Computed values

At the r²SCAN+rVV10 level, monoclinic (P21/c) ZrO2 with Ge on 6.25% of the cation sites (clamped to the polar phase's (111) plane at +3% biaxial strain, in its own lowest orientation, one quasi-random Zr30Ge2O64 cell) shows an average QTAIM atomic charge of Ge of 2.50 e, an average QTAIM atomic charge of Zr of 2.68 e and an average QTAIM atomic charge of O of -1.33 e.